Simulation summary

We ran HSE06 on Fe5Ni4Si3 (Imm2) (Imm2 order with 67% unlike pairs) and found that its magnetic moment is 1.3 μ_B/atom.
When Pt2Mo-type VNi2 (Immm) ([010]–[100] shear strain: +3%) is calculated with MS-PBEl, the density of states within about 0.2 eV of the Fermi energy is 0.827 states/eV per atom and the average vF is 3.582 10⁵ m/s.
When ordered Ge0.5Si0.5O2 (Cmmm) is calculated with GW (G0W0 from HSE06), the computed min. direct gap is 6.665 eV.
We ran PBEsol+DMFT on RbCrTeO6 (P312) (at a pressure of 5 GPa) and found that its largest long-lived d-shell local moment in the paramagnetic state is 1.012 μB, its max. instantaneous d moment is 1.839 μB and its quasiparticle mass renormalization is 3.347.
When Zr3P (I-4) is calculated with r2SCAN, the density of states within about 0.4 eV of the Fermi energy is 0.765 states/eV per atom.
We ran r2SCAN on Ti5Nb (Amm2) and found that its density of states within about 0.2 eV of the Fermi energy is 1.183 states/eV per atom.
We ran r2SCAN+rVV10 on MnGeO2 (Cmc2_1) (under biaxial strain of -1% in the (010) plane) and found that its atomic volume is 13 A^3/atom.
When Ti3Pd5 (P4/mmm) (uniaxial strain ε = -2.4% along [100]) is calculated with r2SCAN, the computed band gap is 0.0 eV.
When SnGeSi4N8 (Pm) (uniaxial strain ε = -1% along [100]) is calculated with mBJ, the computed band gap is 4.0 eV.
We ran PBEsol on HgCd4S3Se2 (Imm2) and found that its effective mass of electrons is 0.05 mₑ.
We ran sX-LDA on BaSrCuAsO (Cm) (remark: doubtful: it includes the strain energy of another functional's geometry) and found that its relative energy taking the Pm atomic ordering with 57% unlike-species pairs as zero is 3.947 meV per atom.
When HfZr2SSe5 (P3m1) is calculated with rev-vdW-DF2 (remark: doubtful: the gap is so narrow that the bands may be inverted), the effective mass of electrons is 0.46 mₑ.
When Cu2Te (C2/m) is calculated with PET-MAD-S 1.6 (machine-learned potential) (remark: doubtful: it includes the strain energy of another functional's geometry), the ΔEf is -0.1 eV per atom. Experimentally, Cu2Te (phase not stated) has a formation enthalpy of -10 kcal/mol (298 K).
We ran r2SCAN on CoPtZrSi2 (F222) and found that its crystal density is 9.156 g/cm3, its average nearest-neighbor distance is 2.400 Å, its unit-cell edge length a is 5.387 Å, its b is 10.01 Å, its c-axis lattice parameter is 16.20 Å and its ⟨d⟩ from the Pt site to its 8 NNs is 2.546 Å.
When D022 Mn3Ga (at a pressure of 4 GPa) is calculated with PET-OMat-S (machine-learned potential), the enthalpy relative to the P63/mmc phase is -20.40 meV per atom.
We ran PBEsol on Sc2Cu11AuIn2 (I4/mmm) and found that its density of states within about 0.4 eV of the Fermi energy is 0.415 states/eV per atom.